DFT results

Task: estimate the r2SCAN+rVV10 result for the band of the O-H stretch of hydrogen-bonded OH bonded to Ge (mixed with the O-H stretch of hydrogen-bonded OH bonded to Si; the lower in wavenumber of 2 such; one mode per cell) at the reacting site before the step Ge-O-H* + HfCl4 → Ge-O-HfCl3* + HCl (earlier: GeCl4 binds at O-H and loses Cl as HCl, then H2O replaces the grafted group's Cl with OH, releasing HCl (three times)) on α-cristobalite SiO2(101) with a single-silanol density of 4.9 nm⁻² (cell area 1.6 nm²) (remark: such values missed their lab check in r2SCAN+rVV10; rough for a hydrogen-bonded group).
Answer: Morse-corrected vibrational frequency 3119 cm-1